Simulation summary

r2SCAN+rVV10 run on amorphous Al2O3 with 7.2 F per nm², surface Al atom (bonded to 2 F and O, and to 2 F of the adsorbate; level with the adsorbate-free surface's top heavy atom) beside reacted MoF6 (turned into F6MoO (with O from the slab, on Al)), coverage 0.90 per nm² (remark: one small patch, and a learned potential made the glass; the surface is metastable, as it has a lower form; other products may be lower) finished: shortest bond length Al-F = 1.65 Å, longest bond length Al-F = 1.87 Å, bond length Al-O = 1.76 Å, shortest bond length Al-F (to the adsorbate) = 1.80 Å, longest bond length Al-F (to the adsorbate) = 1.93 Å